Calculated properties

At the RPBE ΔSCF on r2SCAN+rVV10 geometries level, a surface Ir atom (bonded to 9 Ir, and to C and Ir of the adsorbate; 0.3 Å above the adsorbate-free surface's top heavy atom) beside intact adsorbed (1,3-cyclohexadiene)(methylcyclopentadienyl)iridium on uncovered (111) face of iridium (surface coverage 0.98 nm⁻²) (remark: its lab check passed, but had no case like this; partly dissociated, with a bond stretched by over 18%) shows a core-level Ir 4f7/2 binding energy (from the Fermi level, calibrated to one measured line) of 60.47 eV and a core-level Ir 4f7/2 binding-energy shift (relative to the substrate's own line) of -0.33 eV.